{"compound": "indium (In)", "system": "thin film exposing the (001) face, about 11 Å thick", "method": "PBE", "calculated E_g [eV]": 0.00}